formula & space group & theory & result \\
\hline
rhombohedral Mg$_{7}$Hf(BO$_{3}$)$_{6}$ & R$\bar{3}$, no. 148 & r²SCAN & theoretical bandgap 5.30 eV \\
monoclinic Y$_{2}$(SeO$_{3}$)$_{2}$(SeO$_{4}$) & C2/c, no. 15 & HSE06 & atomic volume 16.5 Å³/atom \\